{"formula": "gaseous SbMe3", "case": "name: trimethylantimony", "xc": "ωB97M-V without VV10//ωB97X-D3(BJ)", "dipole moment [D]": 0.58}
{"formula": "gaseous HfCl(OMe)2", "case": "name: chlorodimethoxohafnium", "xc": "ωB97M-V without VV10//ωB97X-D3(BJ)", "dipole moment [D]": 3.37}
{"formula": "gaseous Al(CH3CH(CH2)CH3)2I", "xc": "PBE0-D3(BJ)", "dipole moment [D]": 2.09, "HOMO energy [eV]": -7.10, "calculated HOMO-LUMO gap [eV]": 6.19, "zero-point energy [kJ/mol]": 638.5, "standard entropy at 298 K [J/(mol K)]": 516}
{"formula": "gaseous NbF5(C2H4)", "xc": "PBE0-D3(BJ)", "dipole moment [D]": 2.26, "HOMO energy [eV]": -9.35, "calculated HOMO-LUMO gap [eV]": 6.33, "zero-point energy [kJ/mol]": 170.4, "standard entropy at 298 K [J/(mol K)]": 426, "harmonic wavenumber of the strongest infrared band [cm-1]": 698}
{"formula": "gaseous ZnMe", "xc": "PBE0-D3(BJ)", "dipole moment [D]": 0.25, "HOMO energy [eV]": -5.12, "calculated HOMO-LUMO gap [eV]": 2.98, "zero-point energy [kJ/mol]": 89.6, "standard entropy at 298 K [J/(mol K)]": 254, "harmonic wavenumber of the strongest infrared band [cm-1]": 3048}
{"formula": "gaseous MoCl4(PMe3)2", "xc": "PBE0-D3(BJ)", "dipole moment [D]": 0.33, "HOMO energy [eV]": -6.43, "calculated HOMO-LUMO gap [eV]": 2.91, "zero-point energy [kJ/mol]": 616.1, "standard entropy at 298 K [J/(mol K)]": 678, "harmonic wavenumber of the strongest infrared band [cm-1]": 971}
{"formula": "gaseous SiF3(NEt2)", "xc": "PBE0-D3(BJ)", "dipole moment [D]": 3.11, "HOMO energy [eV]": -7.19, "calculated HOMO-LUMO gap [eV]": 6.89, "zero-point energy [kJ/mol]": 392.7, "standard entropy at 298 K [J/(mol K)]": 440, "harmonic wavenumber of the strongest infrared band [cm-1]": 982}
{"formula": "gaseous OsO2F", "case": "name: fluorodioxoosmium", "xc": "ωB97M-V without VV10//ωB97X-D3(BJ)", "dipole moment [D]": 0.24}
{"formula": "gaseous SbH2(SH)", "case": "name: dihydrido(sulfanyl)antimony", "xc": "ωB97M-V without VV10//ωB97X-D3(BJ)", "dipole moment [D]": 1.50}
{"formula": "gaseous WH2F3", "case": "name: trifluorodihydridotungsten", "xc": "ωB97M-V without VV10//ωB97X-D3(BJ)", "dipole moment [D]": 0.66}
{"formula": "gaseous Sn(NEt2)2", "xc": "PBE0-D3(BJ)", "dipole moment [D]": 0.52, "HOMO energy [eV]": -5.64, "calculated HOMO-LUMO gap [eV]": 4.21, "zero-point energy [kJ/mol]": 727.8, "standard entropy at 298 K [J/(mol K)]": 529, "harmonic wavenumber of the strongest infrared band [cm-1]": 3122}
{"formula": "gaseous InCl2(OCH2CF3)", "xc": "PBE0-D3(BJ)", "dipole moment [D]": 1.69, "HOMO energy [eV]": -8.76, "calculated HOMO-LUMO gap [eV]": 6.23, "zero-point energy [kJ/mol]": 129.5, "standard entropy at 298 K [J/(mol K)]": 447, "harmonic wavenumber of the strongest infrared band [cm-1]": 1161}
{"formula": "gaseous NbH4", "case": "name: niobium tetrahydride", "xc": "ωB97M-V without VV10//ωB97X-D3(BJ)", "dipole moment [D]": 0.00}
{"formula": "Mo + Pd system (two neutral atoms in free space)", "case": "lowest-lying state found, taken as positive with the positive pole at Pd", "xc": "scalar-relativistic r2SCAN", "dipole moment (0.3 Å apart) [D]": -0.23, "dipole moment (0.35 Å apart) [D]": -3.80, "dipole moment (0.4 Å apart) [D]": -0.85, "dipole moment (0.45 Å apart) [D]": -1.85, "dipole moment (0.5 Å apart) [D]": -1.82, "dipole moment (0.6 Å apart) [D]": -3.05}
{"formula": "gaseous Hf(NH2)4", "xc": "PBE0-D3(BJ)", "dipole moment [D]": 0.01, "HOMO energy [eV]": -6.82, "calculated HOMO-LUMO gap [eV]": 6.36, "zero-point energy [kJ/mol]": 256.9, "standard entropy at 298 K [J/(mol K)]": 409, "harmonic wavenumber of the strongest infrared band [cm-1]": 614}
{"formula": "gaseous Mg(iPrCp)2", "xc": "PBE0-D3(BJ)", "dipole moment [D]": 0.46, "HOMO energy [eV]": -6.05, "calculated HOMO-LUMO gap [eV]": 5.79, "zero-point energy [kJ/mol]": 883.0, "standard entropy at 298 K [J/(mol K)]": 558, "harmonic wavenumber of the strongest infrared band [cm-1]": 779}